DFT results

transition-state theory on optB88-vdW//r2SCAN+rVV10 predicts that the reaction OH* + EtOH → OEt* + H2O (EtOH = ethanol) on non-crystalline SiO₂ with 4.1 surface OH groups per square nanometer (1.45 nm² cell, gas at 10 Pa) (remark: r2SCAN+rVV10 missed its lab check on sticking probabilities; a higher saddle may lie on the way; one patch of a glass that a learned potential made; the saddle covers only part of the step; the slab has a lower form) has a lg(r_net / s⁻¹) per site, competing pathways excluded, T = 150 °C of -4.2, a lg(r_net / s⁻¹) per site, competing pathways excluded, T = 250 °C of -3.5, a lg(r_net / s⁻¹) per site, competing pathways excluded, T = 350 °C of -3.1 and a lg(r_net / s⁻¹) per site, competing pathways excluded, T = 450 °C of -2.9.
transition-state theory on optB88-vdW//r2SCAN+rVV10 predicts that the reaction Hf(NMe2)4 → C8H23HfN4* + H* (by C-H scission; Hf(NMe2)4 = tetrakis(dimethylamido)hafnium) at a full inhibitor layer of 3-hexyne (bound by hexyne → C6H9* + ½ H2; 3.2 per nm²) on bare Ru(0001) (1.57 nm² cell, gas at 10 Pa) (remark: not checked against measurements; a product has no bond to the surface, and might desorb; assumes that the H is carried off; with estimated vibrations) has a lg(r_net / s⁻¹) per site, competing pathways excluded, T = 150 °C of -16.8, a lg(r_net / s⁻¹) per site, competing pathways excluded, T = 250 °C of -14.8 and a lg(r_net / s⁻¹) per site, competing pathways excluded, T = 350 °C of -13.5.
transition-state theory on optB88-vdW//r2SCAN+rVV10 gives the reaction [C2H3O2]* + HfCp(NMe2)3 → NMe2* + [C2H3O2]Hf(C5H5)(NMe2)2 (HfCp(NMe2)3 = (cyclopentadienyl)tris(dimethylamido)hafnium) at a full inhibitor layer of acetic acid (bound by AcOH + NH2* → C2H3O2* + NH3; 4.3 per nm²) on amorphous Si3N4 with 4.3 NH2 and 4.3 NH per nm² (1.16 nm² cell, gas at 10 Pa) (remark: not checked against measurements; a higher saddle may lie on the way; its edge-sharing tetrahedra may be unusually reactive; one patch of a glass that a learned potential made; the slab has a lower form; with estimated vibrations) a lg(r_net / s⁻¹) per site, competing pathways excluded, T = 150 °C of -32.5, a lg(r_net / s⁻¹) per site, competing pathways excluded, T = 250 °C of -27.1 and a lg(r_net / s⁻¹) per site, competing pathways excluded, T = 350 °C of -23.4.
transition-state theory on HSE06-D3(BJ)//r2SCAN+rVV10 predicts that the reaction Hf(NMe2)4 → HfC8H24N4(H)* (in which the surface's O-H bond parts, with what it took from the surface in brackets; Hf(NMe2)4 = tetrakis(dimethylamido)hafnium) at a full inhibitor layer of hexamethyldisilazane (bound by SiMe3(NHSiMe3) + H* → SiC3H9* + SiC3H11N; 2.5 per nm²) on non-crystalline HfO₂ with 6.7 surface OH groups per square nanometer (1.19 nm² cell, gas at 10 Pa) (remark: not checked against measurements; a product has no bond to the surface, and might desorb; one patch of a glass that a learned potential made; the product can fall back, so it assumes a further step that takes 1 s; with estimated vibrations) has a lg(r_net / s⁻¹) per site, competing pathways excluded, T = 150 °C of -13.9, a lg(r_net / s⁻¹) per site, competing pathways excluded, T = 250 °C of -15.2 and a lg(r_net / s⁻¹) per site, competing pathways excluded, T = 350 °C of -16.1.